DFT results

GeS (space group Cmcm)
functional: rev-vdW-DF2
calculated bandgap: 0.4 eV
experiment: GeS (orthorhombic, Pnma): band gap 1.74 eV (4.2 K)